Calculated properties

compound, space group, case, functional, remark, result
w-aluminum nitride, -, "Hᵢ–Sc_Al complex, charge -1, atom: Al with 1 H at 1.78 Å and 4 N at 1.88 to 1.96 Å, 1.8 Å from the defect", r²SCAN ΔSCF, "such values missed their lab check, which had only other elements", core-level Al 2p binding-energy shift (relative to the perfect crystal) -0.75 eV; initial-state part of the Al 2p shift (relative to the perfect crystal) -0.65 eV; final-state (screening) part of the Al 2p shift (relative to the perfect crystal) -0.10 eV
Si3N4 on the polar faces of Al0.25Ga0.75N, -, Al atom (bonded to 4 N at 1.80 to 2.00 Å; 1.8 Å from the defect's centre; 1.3 Å into the Al0.25Ga0.75N from the interface at the N face (000-1) of Al0.25Ga0.75N) at an N dangling bond (backed by two Al and one Ga) (charge -1; 0.9 Å into the Al0.25Ga0.75N from the interface at the N face (000-1) of Al0.25Ga0.75N) in a stack, HSE06 ΔSCF, atoms' shifts narrowly missed their lab check; one small model of the interface; the frozen core made Al's shifts 12% off in test molecules, core-level Al 2p binding-energy shift (relative to the same atom without the defect) -1.07 eV
amorphous Al2O3 on monolayer MoS2, -, Al atom (bonded to 3 O at 1.71 to 1.86 Å and 1 S at 2.23 Å; bonded to the added S; 2.1 Å into the amorphous Al2O3 from the interface) at S on O's site (charge 0; 1.0 Å into the amorphous Al2O3 from the interface) in a stack, HSE06 ΔSCF on HSE06+D3(BJ) geometries, atoms' shifts narrowly missed their lab check; one small model of the interface; the frozen core made Al's shifts 12% off in test molecules, core-level Al 2p binding-energy shift (relative to the mean line inside the amorphous Al2O3 without the defect) -0.92 eV
amorphous Al2O3 on amorphous SiO2, -, Al atom (bonded to 1 H at 1.61 Å and 3 O at 1.72 to 1.83 Å; bonded to the added H; 2.4 Å into the amorphous Al2O3 from the interface) at an O vacancy with added 2 H (charge 0; 0.8 Å into the amorphous Al2O3 from the interface) in a stack, r²SCAN ΔSCF on HSE06 geometries, atoms' shifts narrowly missed their lab check; one small model of the interface; the frozen core made Al's shifts 12% off in test molecules, core-level Al 2p binding-energy shift (relative to the same atom without the defect) 0.51 eV
"metal-insulator-metal stack (monoclinic HfO₂(001), Ti₃AlC(001) electrodes)", -, Al atom (bonded to 8 Ti at 2.65 to 2.81 Å and 1 Y at 3.41 Å; bonded to the added Y; 0.3 Å into the electrode from the electrode's outer plane) at Y on Hf's site (2.9 Å into the monoclinic HfO2(001) from the electrode's outer plane) in a stack, LAK ΔSCF on r²SCAN geometries, atoms' shifts narrowly missed their lab check; one small model of the interface; the stack's own moments are left out; the frozen core made Al's shifts 12% off in test molecules, core-level Al 2p binding-energy shift (relative to the mean line inside the electrode without the defect) -0.63 eV
rhombohedral perovskite lanthanum aluminum oxide, -, "Va_O–Hf_Al complex, charge +1, atom: Al with 5 O at 1.90 to 1.91 Å, 1.9 Å from the defect", HSE06 ΔSCF on r²SCAN geometries, "such values missed their lab check, which had only other elements", core-level Al 2p binding-energy shift (relative to the perfect crystal) -0.23 eV
amorphous Al2O3 between TiN(001) electrodes, -, Al atom (bonded to 1 N at 1.81 Å and 3 O at 1.81 to 1.84 Å; bonded to the added N; 3.6 Å into the amorphous Al2O3 from the electrode's outer plane) at N on O's site (2.1 Å into the amorphous Al2O3 from the electrode's outer plane) in a stack, LAK ΔSCF on r²SCAN geometries, "atoms' shifts narrowly missed their lab check; one small model of the interface; the stack has a lower, rebuilt form; the frozen core made Al's shifts 12% off in test molecules", core-level Al 2p binding-energy shift (relative to the same atom without the defect) -1.08 eV
Al2O3 on cation-terminated In0.5Ga0.5As(001), -, Al atom (bonded to 4 O at 1.75 to 1.79 Å; 1.9 Å from the defect's centre; 3.3 Å into the amorphous Al2O3 from the interface) at an O vacancy (charge 0; 1.7 Å into the amorphous Al2O3 from the interface) in a stack, PBEsol ΔSCF on HSE06 geometries, atoms' shifts narrowly missed their lab check; one small model of the interface; the alloy is an ordered stand-in; includes a wider rearrangement of the stack; its carriers may lie in a trap of the stack's own; the frozen core made Al's shifts 12% off in test molecules, core-level Al 2p binding-energy shift (relative to the same atom without the defect) 0.94 eV; initial-state part of the Al 2p shift (relative to the same atom without the defect) 0.85 eV; final-state (screening) part of the Al 2p shift (relative to the same atom without the defect) 0.09 eV
sapphire (aluminium oxide), -, "Oᵢ–Si_Al complex, charge -3, atom: Al with 6 O at 1.92 to 2.26 Å and 1 Si at 2.40 Å, 2.4 Å from the defect", PBEsol ΔSCF on r²SCAN geometries, "such values missed their lab check, which had only other elements", core-level Al 2p binding-energy shift (relative to the perfect crystal) -1.30 eV
cubic Sc2O3, Ia-3, "Al on Sc's site next to a vacancy of O, charge +2, on the Sc site with 6 O at 2.08 to 2.16 Å, atom: Al with 5 O at 1.82 to 1.95 Å, part of the defect", HSE06 ΔSCF on r²SCAN geometries, "such values missed their lab check, which had only other elements", core-level Al 2p binding-energy shift (relative to Al on Sc's site at charge 0) 0.48 eV
ordered Hf₀.₅Zr₀.₅O₂, Pc, "La_Zr–Al_Zr complex, polar orthorhombic phase, Hf and Zr in alternate (001) planes, charge -2, atom: Al with 5 O at 1.83 to 2.12 Å, part of the defect", HSE06 ΔSCF on r²SCAN geometries, "such values missed their lab check, which had only other elements", core-level Al 2p binding-energy shift (relative to Al on Hf's site at charge -1) -0.22 eV
monoclinic ZrO2, P21/c, "Al on Zr's site next to Cl on O's site, charge 0, on the O site with 3 Zr at 2.05 to 2.16 Å, atom: Al with 5 O at 1.81 to 2.03 Å and 1 Cl at 2.30 Å, part of the defect", PBEsol ΔSCF on r²SCAN geometries, "such values missed their lab check, which had only other elements", core-level Al 2p binding-energy shift (relative to Al on Zr's site at charge -1) -0.04 eV
coherent epitaxial film of Al₀.₂₅Ga₀.₇₅As on the (001) surface of GaAs, -, Al atom (bonded to 4 As at 2.44 to 2.47 Å; 3.2 Å from the defect's centre; 3.5 Å into the Al0.25Ga0.75As from the interface) at interstitial H (charge +1; 5.6 Å into the Al0.25Ga0.75As from the interface) in a stack, HSE06 ΔSCF, atoms' shifts narrowly missed their lab check; one small model of the interface; the alloy is an ordered stand-in; the frozen core made Al's shifts 12% off in test molecules, core-level Al 2p binding-energy shift (relative to the mean line inside the Al0.25Ga0.75As without the defect) 0.32 eV
amorphous InGa₃Zn₂O₈ capped with amorphous Al₂O₃, -, Al atom (bonded to 1 H at 1.64 Å and 3 O at 1.72 to 1.78 Å; bonded to the added H; 1.8 Å into the amorphous Al2O3 from the interface) at an O vacancy with added 2 H (charge +2; 0.1 Å into the amorphous Al2O3 from the interface) in a stack, HSE06 ΔSCF, atoms' shifts narrowly missed their lab check; one small model of the interface; includes a wider rearrangement of the stack; the frozen core made Al's shifts 12% off in test molecules, core-level Al 2p binding-energy shift (relative to the mean line inside the amorphous Al2O3 without the defect) 0.56 eV
Al₂O₃ on (001) germanium, -, Al atom (bonded to 5 O at 1.77 to 2.07 Å; 3.6 Å from the defect's centre; 4.4 Å into the amorphous Al2O3 from the interface) at an O vacancy (charge 0; 3.5 Å into the amorphous Al2O3 from the interface) in a stack, r²SCAN ΔSCF on HSE06 geometries, atoms' shifts narrowly missed their lab check; one small model of the interface; the frozen core made Al's shifts 12% off in test molecules, core-level Al 2p binding-energy shift (relative to the same atom without the defect) 0.14 eV
amorphous Al₂O₃ capped with amorphous ZrO₂, -, Al atom (bonded to 4 O at 1.74 to 1.81 Å; 2.8 Å from the defect's centre; 1.7 Å into the amorphous Al2O3 from the interface) at an O vacancy (charge 0; 0.9 Å into the amorphous Al2O3 from the interface) in a stack, PBEsol ΔSCF on HSE06 geometries, atoms' shifts narrowly missed their lab check; one small model of the interface; includes a wider rearrangement of the stack; the frozen core made Al's shifts 12% off in test molecules, core-level Al 2p binding-energy shift (relative to the mean line inside the amorphous Al2O3 without the defect) 0.11 eV; initial-state part of the Al 2p shift (relative to the mean line inside the amorphous Al2O3 without the defect) 0.34 eV; final-state (screening) part of the Al 2p shift (relative to the mean line inside the amorphous Al2O3 without the defect) -0.23 eV
Al₀.₂₅Ga₀.₇₅N(0001) with an overlayer of Al₂O₃, -, Al atom (bonded to 3 N at 1.87 to 1.89 Å and 1 S at 2.24 Å; bonded to the added S; 1.7 Å into the Al0.25Ga0.75N from the interface at the N face (000-1) of Al0.25Ga0.75N) at an N dangling bond (backed by two Ga and one Al) with S in place of the N (charge 0; 0.6 Å into the Al0.25Ga0.75N from the interface at the N face (000-1) of Al0.25Ga0.75N) in a stack, HSE06 ΔSCF, atoms' shifts narrowly missed their lab check; one small model of the interface; the glass has partly ordered; the frozen core made Al's shifts 12% off in test molecules, core-level Al 2p binding-energy shift (relative to the mean line inside the Al0.25Ga0.75N without the defect) 0.21 eV
(100)-oriented orthorhombic Hf₀.₅Zr₀.₅O₂ on amorphous Al₂O₃, -, Al atom (bonded to 5 O at 1.80 to 1.90 Å; 2.3 Å from the defect's centre; 0.8 Å into the amorphous Al2O3 from the interface) at an O vacancy (charge 0; at the interface) in a stack, PBEsol ΔSCF on HSE06 geometries, atoms' shifts narrowly missed their lab check; one small model of the interface; the alloy is an ordered stand-in; the frozen core made Al's shifts 12% off in test molecules, core-level Al 2p binding-energy shift (relative to the mean line inside the amorphous Al2O3 without the defect) -0.66 eV; initial-state part of the Al 2p shift (relative to the mean line inside the amorphous Al2O3 without the defect) -0.24 eV; final-state (screening) part of the Al 2p shift (relative to the mean line inside the amorphous Al2O3 without the defect) -0.42 eV
amorphous InGaZnO₄ capped with amorphous Al₂O₃, -, Al atom (bonded to 1 F at 1.76 Å and 4 O at 1.78 to 2.03 Å; bonded to the added F; 0.7 Å into the amorphous Al2O3 from the interface) at an O vacancy with added H and F (charge +2; 0.6 Å into the amorphous InGaZnO4 from the interface) in a stack, r²SCAN ΔSCF on HSE06 geometries, atoms' shifts narrowly missed their lab check; one small model of the interface; includes a wider rearrangement of the stack; an unsure alignment; the frozen core made Al's shifts 12% off in test molecules, core-level Al 2p binding-energy shift (relative to the mean line inside the amorphous Al2O3 without the defect) 0.87 eV
Al₂O₃ on (001) silicon, -, Al atom (bonded to 4 O at 1.77 to 1.87 Å and 1 P at 2.64 Å; bonded to the added P; 1.5 Å into the amorphous Al2O3 from the interface) at a Si dangling bond (backed by two Si and one O) with P in place of the Si (charge -2; 0.5 Å into the Si from the interface) in a stack, HSE06 ΔSCF, atoms' shifts narrowly missed their lab check; one small model of the interface; includes a wider rearrangement of the stack; the defect has rebonded away from its first site; the frozen core made Al's shifts 12% off in test molecules, core-level Al 2p binding-energy shift (relative to the mean line inside the amorphous Al2O3 without the defect) -2.13 eV
A-lanthanum(III) oxide, -, "Sr_La–Al_La complex, charge -1, atom: Al with 4 O at 1.79 to 1.81 Å, part of the defect", HSE06 ΔSCF on r²SCAN geometries, "such values missed their lab check, which had only other elements", core-level Al 2p binding-energy shift (relative to Al on La's site at charge 0) -0.17 eV